DFT results

Task: estimate the AM05 result for rutile RuO2.
Answer: spin magnetic moment μ_S on the ruthenium atom 0.00 Bohr magnetons